Computed values

AlNbO4 [Cmmm]
functional: G0W0@r2SCAN
electron energy at the onset of rapid impact ionization from G0W0: 8.85 eV
computed G₀W₀ bandgap E_g entering the impact ionisation rates: 3.44 eV
G0W0 onset of fast hole-initiated impact ionisation: 6.5 eV
electron lifetime τ(E_c + 15 eV) from G_0W_0: 2.14 fs

Sc2Ti2O7 [Fd-3m]
functional: G0W0@r2SCAN
electron energy at the onset of rapid impact ionization from G0W0: 7.13 eV
computed G₀W₀ bandgap E_g entering the impact ionisation rates: 4.15 eV
G0W0 onset of fast hole-initiated impact ionisation: 17.0 eV
electron lifetime τ(E_c + 15 eV) from G_0W_0: 0.52 fs

SrYSi4N7 [P63mc, #186]
functional: G0W0@r2SCAN
electron energy at the onset of rapid impact ionization from G0W0: 9.17 eV
computed G₀W₀ bandgap E_g entering the impact ionisation rates: 4.80 eV
G0W0 onset of fast hole-initiated impact ionisation: 14.4 eV
electron lifetime τ(E_c + 15 eV) from G_0W_0: 1.13 fs

CuAu-ordered InAlAs2 [P-4m2]
functional: G0W0@r2SCAN
electron energy at the onset of rapid impact ionization from G0W0: 5.66 eV
computed G₀W₀ bandgap E_g entering the impact ionisation rates: 1.65 eV
G0W0 onset of fast hole-initiated impact ionisation: 4.7 eV
electron lifetime τ(E_c + 15 eV) from G_0W_0: 0.49 fs

As4O6 [Fd-3m]
functional: G0W0@r2SCAN
electron energy at the onset of rapid impact ionization from G0W0: 9.49 eV
computed G₀W₀ bandgap E_g entering the impact ionisation rates: 7.09 eV
G0W0 onset of fast hole-initiated impact ionisation: 10.0 eV
electron lifetime τ(E_c + 15 eV) from G_0W_0: 1.51 fs
lab value: band gap 4.0 eV (senarmontite type)

Sr4AsI5 [C2/m, #12]
functional: G0W0@r2SCAN
electron energy at the onset of rapid impact ionization from G0W0: 6.93 eV
computed G₀W₀ bandgap E_g entering the impact ionisation rates: 3.56 eV
G0W0 onset of fast hole-initiated impact ionisation: 8.6 eV
electron lifetime τ(E_c + 15 eV) from G_0W_0: 0.62 fs

MgSnP2 [I-42d]
functional: G0W0@r2SCAN
electron energy at the onset of rapid impact ionization from G0W0: 5.19 eV
computed G₀W₀ bandgap E_g entering the impact ionisation rates: 2.32 eV
electron lifetime τ(E_c + 15 eV) from G_0W_0: 0.45 fs

Zr2Se3S [Pm]
functional: G0W0@r2SCAN
electron energy at the onset of rapid impact ionization from G0W0: 4.93 eV
computed G₀W₀ bandgap E_g entering the impact ionisation rates: 1.34 eV
G0W0 onset of fast hole-initiated impact ionisation: 3.5 eV
electron lifetime τ(E_c + 15 eV) from G_0W_0: 0.51 fs